DFT results

Q: What does r2SCAN with spin–orbit coupling give for cubic Ga₄Cr [Im3̄m] (cell and coordinates from the r²SCAN meta-GGA)?
A: The mean Fermi velocity is 4.76 ×10⁵ m/s.

Q: What does r2SCAN with spin–orbit coupling give for tetragonal Ni₂SrGe₂ [I4/mmm] (cell and coordinates from the r²SCAN meta-GGA)?
A: The mean Fermi velocity is 5.69 ×10⁵ m/s.

Q: What does r2SCAN with spin–orbit coupling give for orthorhombic PtBi₂ (platinum dibismuthide) [Pbca] (r²SCAN geometry, a < b < c setting) (remark: without dispersion, so weakly bound layers or chains may lie too far apart)?
A: The mean Fermi velocity is 3.63 ×10⁵ m/s.

Q: What does LAK give for orthorhombic Mg₂Pb (dimagnesium plumbide) [Pnma] (structure optimized with r2SCAN, axes chosen so that c > a > b)?
A: The mean Fermi velocity is 7.87 ×10⁵ m/s.

Q: What does HSE06 hybrid DFT give for Mo5Ge3 [I4/mcm] (r2SCAN structure)?
A: The mean Fermi velocity is 4.10 ×10⁵ m/s.

Task: estimate the r2SCAN with spin–orbit coupling result for T2-phase Ta₅GeB₂ (cell and coordinates from the r²SCAN meta-GGA).
Answer: mean Fermi velocity 4.55 ×10⁵ m/s

Task: estimate the HSE06 hybrid DFT result for hexagonal In₆Au₄K [P6̄m2] (cell and coordinates from the r²SCAN meta-GGA).
Answer: mean Fermi velocity 10.5 ×10⁵ m/s

Q: What does r2SCAN with spin–orbit coupling give for tetragonal NiZrP₂ [P4/nmm] (cell and coordinates from the r²SCAN meta-GGA)?
A: The mean Fermi velocity is 6.19 ×10⁵ m/s.

Q: What does DFT (PBEsol) give for tetragonal Ni₄Ta₅P₄ [I4/m] (cell and coordinates from the r²SCAN meta-GGA)?
A: The mean Fermi velocity is 3.03 ×10⁵ m/s.

Q: What does LAK give for orthorhombic PtLuGe [Pnma] (structure optimized with r2SCAN, axes chosen so that c > a > b)?
A: The mean Fermi velocity is 6.60 ×10⁵ m/s.

Task: estimate the HSE06 hybrid DFT result for orthorhombic Sn₂La [Cmmm] (relaxed using the r2SCAN functional, a the shortest axis and b the longest).
Answer: mean Fermi velocity 8.11 ×10⁵ m/s

Task: estimate the HSE06 hybrid DFT result for half-Heusler PdMgSb [F4̄3m] (cell and coordinates from the r²SCAN meta-GGA).
Answer: mean Fermi velocity 10.3 ×10⁵ m/s